Calculated properties

CuZnSiPSe$_2$ (No. 122) by HSE06 => calculated bandgap energy 1.92 eV